Simulation summary

- cubic SrTiO3, Rb_{Sr}, 1/8 substitution: PET-OMat-S (machine-learned potential) ΔE_sub 4.33 eV
- InP (I-4m2), Pb substituting for In, under -0.5% of biaxial strain in the (001) plane, 1 in 16: PBE+D3 (remark: doubtful: it includes the strain energy of another functional's geometry) ΔE_sub 1.26 eV
- monoclinic YNbO4 (P2/c), Lu_{Y}, 1/4 substitution: PET-OMat-S (machine-learned potential) ΔE_sub -0.04 eV
- monoclinic Ga6N5P (Cm), C_{N} (site 3 of 5), 1/10 substitution: DFT (r2SCAN) (remark: doubtful) ΔE_sub 2.15 eV
- rutile-type ZrO2, N_{O}, 1/16 substitution: SevenNet-l3i5 (machine-learned potential) ΔE_sub 5.42 eV
- trigonal GaAlPAs (P3m1), In_{Ga} (next to 3 As and 1 P), 1/8 substitution: DFT (LDA) (remark: doubtful: it includes the strain energy of another functional's geometry) ΔE_sub 0.49 eV
- trigonal Ge2SiC (P3m1), Al_{Si}, 1/9 substitution: PET-OMat-S (machine-learned potential) ΔE_sub 0.18 eV
- trigonal ordered Mg0.5Zn0.5Se (P3m1), In_{Zn}, 1/9 substitution: r²SCAN+D3(BJ)-ATM (remark: doubtful: it includes the strain energy of another functional's geometry) ΔE_sub 1.28 eV
- trigonal CdZnSeTe (P3m1), vanadium-for-zinc substitution (next to 1 Se and 3 Te), 1/8 substitution: DFT-PBE ΔE_sub 1.39 eV
- rhombohedral ordered Mg0.5Zn0.5O (R-3m), Ga_{Zn}, 1/8 substitution: DFT-PBEsol ΔE_sub 0.88 eV
- ferroelectric LiTaO3 (R3c), Mg substituting for Li, 1 in 8: PET-OMat-S (machine-learned potential) ΔE_sub -0.55 eV
- tetragonal Ta2W (P4/mmm), vanadium-for-tantalum substitution (next to 8 Ta), 1/16 substitution: DFT-PBE ΔE_sub 0.21 eV